First-principles data

compound  symmetry  system  theory  result
magnesium cadmium oxide (MgCd2O3)  Cc, monoclinic  (010) surface plane, 5.2 Å film  r2SCAN+rVV10  calculated VBM–CBM gap 1.7 eV
CdI2-type titanium(IV) telluride  -  Ge atom occupying a Te lattice site, 1 in 18  r2SCAN+D3(BJ)  length of lattice vector a 3.768 Å; lattice parameter c 6.491 Å; mean dopant–neighbour distance over the 3 closest atoms 2.588 Å; atomic volume change ΔΩ/Ω0 -1.489 %
titanium palladium silicide (TiPdSi)  Pnma, orthorhombic  (010) surface plane, 5.6 Å film  hybrid DFT (HSE06)  work function Φ 4.5 eV
titanium indium nitride (Ti2In2N)  R-3m, rhombohedral  (11-20) surface plane, 10.9 Å film  DFT (r2SCAN)  density of states N(E) averaged over approximately EF ± 0.2 eV 0.567 states/eV per atom
TaCo4Al3  I4/mmm  (100) surface, 6.1 Å film  hybrid DFT (HSE06)  magnetization M 0.5 μ_B/atom
CaCo6Sb4  P-6m2  -  PBEsol+DMFT  largest long-lived d-shell local moment in the paramagnetic state 0.260 Bohr magnetons; largest instantaneous d-electron local moment 1.393 Bohr magnetons
cobalt nickel boride (Co7NiB8)  Pm, monoclinic  neutral vacant B site (site 3 of 8), 32-atom cell, from the pure elements  DFT (PBEsol)  formation enthalpy 1.3 eV
calcium iridium zinc germanide (Ca2Ir4ZnGe3)  P-4m2, tetragonal  -  BEEF-vdW  density of states N(E) averaged over approximately EF ± 0.4 eV 0.376 states/eV per atom